Within r2SCAN+SOC, Pb2Si3Ge3 (space group Cm) (remark: doubtful: it includes the strain energy of another functional's geometry) is found to have an energy of mixing from PbSi3 and PbGe3 in the C2/m structure of 13.62 meV/atom.